Simulation summary

r2SCAN+rVV10 run on zirconium cobalt arsenide Zr6CoAs2 (P31m, no. 157), neutral vacant Zr site (13-fold site), 27-atom cell, from the pure elements finished: E_form = 3.15 eV
PBEsol run on ordered Sn0.5Si3.5C (Cm, no. 8), neutral Li interstitial defect, 30-atom cell, from the pure elements finished: E_form = 0.10 eV
PBEsol run on Sc5CSe4 (I4/m), neutral Sc vacancy (6-fold site), 30-atom cell, from the pure elements finished: E_form = 2.32 eV
WC run on Ga8NP7 (R3, no. 146), neutral vacant P site (site 3 of 3), 32-atom cell, from the pure elements (remark: doubtful: it includes the strain energy of another functional's geometry) finished: E_form = 1.50 eV
PBEsol run on VNi2PO7 (Cm, no. 8), neutral vanadium-on-Ni antisite, 33-atom cell, from the pure elements (remark: doubtful) finished: E_form = -3.49 eV
BLYP run on sodium strontium tantalum oxide NaSr2Ta3O9 (P-3m1, no. 164), neutral vacant Ta site (site 1 of 2), 30-atom cell, from the pure elements (remark: doubtful: it includes the strain energy of another functional's geometry) finished: E_form = 5.28 eV
PBEsol run on scandium copper telluride Sc6CuTe2 (P-62m, no. 189), neutral vacant Te site, 27-atom cell, from the pure elements finished: E_form = 4.34 eV
PBEsol run on intermetallic Mg6ZnGa (C2/m, no. 12), neutral Mg-on-Zn antisite, 32-atom cell, from the pure elements finished: E_form = 0.03 eV
MACE-MPA-0 (machine-learned potential) run on intermetallic AgAuSn (F-43m, no. 216), neutral vacant Au site, 24-atom cell, from the pure elements finished: E_form = 0.74 eV
TM run on copper germanium telluride (Cc, no. 9), neutral H interstitial defect, 36-atom cell, from the pure elements (remark: doubtful: it includes the strain energy of another functional's geometry) finished: E_form = 0.94 eV
r2SCAN run on Zn4Mg2S5Te (P3, no. 143), neutral vacant Zn site (next to 4 S), 36-atom cell, from the pure elements finished: E_form = 4.68 eV
HSE06 run on Cs2TeCl4I2 (I4/m), neutral Cl-on-I antisite, 36-atom cell, from the pure elements (remark: doubtful: it includes the strain energy of another functional's geometry) finished: E_form = -0.61 eV
PBEsol run on hafnium antimonide Hf5Sb3 (Fmmm, no. 69), neutral H interstitial defect, 32-atom cell, Hf-rich finished: E_form = -0.77 eV
r2SCAN-L run on RhPt2Zn4 (I4/mmm), neutral Rh vacancy, 28-atom cell, from the pure elements (remark: doubtful: it includes the strain energy of another functional's geometry) finished: E_form = 1.73 eV
r2SCAN+rVV10 run on copper germanate, neutral vacant Ge site in a sheet, 30-atom cell, from the pure elements (remark: not the ground state; doubtful: it includes the strain energy of another functional's geometry) finished: E_form = 8.52 eV
HSE06 run on Y3Sc2InN6 (P2/m), neutral Sc-on-Y antisite (site 2 of 2), 24-atom cell, from the pure elements finished: E_form = -0.52 eV
r2SCAN run on intermetallic Ta3NbW2Ru2 (Pmm2, no. 25), neutral W-on-Ta antisite (site 1 of 3), 32-atom cell, from the pure elements finished: E_form = 0.95 eV
WC run on LuSb2O4Cl (P4/mmm, no. 123), neutral Sb-on-Lu antisite, 32-atom cell, from the pure elements (remark: doubtful: it includes the strain energy of another functional's geometry) finished: E_form = 7.23 eV
BLYP run on platinum silver bismuth oxide PtAgBi2O6 (R3, no. 146), neutral Ag-on-Bi antisite (site 2 of 2), 30-atom cell, from the pure elements (remark: doubtful: it includes the strain energy of another functional's geometry) finished: E_form = 2.24 eV
rMS-RPBEl run on strontium silver vanadium oxide SrAgVO4 (P2_1/m, no. 11), neutral vacant Ag site, 28-atom cell, from the pure elements (remark: doubtful: it includes the strain energy of another functional's geometry) finished: E_form = 0.28 eV
AM05 run on MgCu4Sn-type Ni4LaMg, neutral vacant Mg site, 24-atom cell, from the pure elements (remark: doubtful: it includes the strain energy of another functional's geometry) finished: E_form = 0.88 eV
PBEsol run on Co2AuTe4 (I41/amd), neutral H interstitial, 28-atom cell, from the pure elements finished: E_form = 0.58 eV
HSE06 run on Mo4SSe4Te3 (Cm, no. 8), neutral Mo-on-Se antisite (site 4 of 4), 24-atom cell, from the pure elements (remark: doubtful: it includes the strain energy of another functional's geometry) finished: E_form = 4.78 eV
r2SCAN run on calcium niobium nitride Ca3NbN3 (Cmcm, no. 63), neutral vacant Ca site (5-fold site), 28-atom cell, from the pure elements finished: E_form = 3.81 eV